Within PBEsol, hexagonal HfMnC in P-62m (-0.8% biaxial strain in the (0001) plane) is found to have a volume of 10.8 Å³ per atom.